First-principles data

H-terminated Ge(111) (one H per top Ge atom) with 0.8 H per nm² replaced by I, 1.25 nm² cell by r2SCAN+rVV10 => mean QTAIM (Bader) atomic charge in the starting surface, surface Ge subsequently bonded to 1 added I 0.31 e, post-modification mean Bader charge of surface Ge bound to 1 added I 0.24 e, ⟨d(Ge–Ge)⟩ of the intact back bonds before modification for surface Ge bonded to 1 of the added I atoms 2.438 Å, post-modification average Ge–Ge back-bond distance (unbroken bonds) at surface Ge sites with 1 added I 2.441 Å
initially bare Cu(111), after adsorbing 4.6 S per nm², 0.66 nm² cell by r2SCAN+rVV10 => mean QTAIM (Bader) atomic charge in the starting surface, surface Cu subsequently bonded to 1 added S -0.03 e, post-modification mean Bader charge of surface Cu bound to 1 added S 0.15 e, ⟨d(Cu–Cu)⟩ of the intact back bonds before modification for surface Cu bonded to 1 of the added S atoms 2.513 Å, post-modification average Cu–Cu back-bond distance (unbroken bonds) at surface Cu sites with 1 added S 2.520 Å